compound; system; functional; remark; result
fluorinated bixbyite In2O3(111), with 3.4 bridging F per nm²; "O atom (in C5H7O2; bonded to C, and to In of the surface; one of 2 alike) of reacted acetylacetone (enol) (split into C5H7O2 (on In) and H (on O)), coverage 0.56 per nm²"; r²SCAN ΔSCF on r²SCAN+rVV10 geometries; "not checked against measurements; other products may be lower"; "O 1s binding energy shift relative to O bonded to C in gas-phase acetylacetone -0.35 eV; initial-state part of the O 1s shift (relative to O bonded to C in gaseous Hacac) 1.14 eV; O 1s CLS, final-state (screening) term, relative to O bonded to C in gaseous Hacac -1.49 eV"
amorphous oxide of In and Zn in the atomic ratio 1:2; "O atom (neighbours Zn at 1.97 Å (which has 4 O), Zn at 1.98 Å (4 O), Zn at 1.99 Å (5 O), In at 2.20 Å (5 O); 2.56 Å from the defect) at interstitial H (charge -1; as H on metal; nearest metals Zn at 1.8 Å, In at 1.9 Å, In at 2.3 Å, Zn at 2.8 Å and Zn at 3.2 Å)"; LAK ΔSCF on r²SCAN geometries; "not checked against measurements; a learned potential made the glass; usually not the lowest form at this charge; includes a lasting rearrangement of the glass; without the cell's charged background, about 0.2 eV higher per unit of positive charge"; ΔBE(O 1s) relative to the O mean in the defect-free film 0.00 eV
HfO2/SiO2 dielectric stack on the (001) surface of Si0.75Ge0.25 constrained in plane to the Si lattice constant; "O atom (bonded to 2 Si at 1.58 to 1.74 Å with an angle of 141°; 2.7 Å from the defect's centre; 2.5 Å into the amorphous SiO2 from the Si0.75Ge0.25/SiO2 interface at the channel's upper face) at a Si dangling bond (backed by one Ge, one O and one Si) with added O (charge -1; 0.3 Å into the amorphous SiO2 from the Si0.75Ge0.25/SiO2 interface at the channel's upper face) in a stack"; HSE06 ΔSCF; "atoms' shifts narrowly missed their lab check; one small model of the interface; the alloy is an ordered stand-in"; XPS binding-energy shift of O 1s from the same atom's defect-free value -1.74 eV
amorphous-phase Ga2O3; "O atom (neighbours Ga at 1.85 Å (which has 4 O), Ga at 1.87 Å (4 O), Ga at 1.95 Å (5 O); 3.12 Å from the defect) at an O vacancy (charge 0; the missing O was bonded to 3 Ga; nearest metals Ga at 1.6 Å, Ga at 1.7 Å, Ga at 1.8 Å, Ga at 3.2 Å and Ga at 3.4 Å)"; HSE06 ΔSCF on r²SCAN geometries; "not checked against measurements; a learned potential made the glass"; ΔBE(O 1s) relative to the O mean in the defect-free film 0.00 eV